* LaYScAlO$_6$ (space group R3): DFT (PBE) formation energy -3.39 eV per atom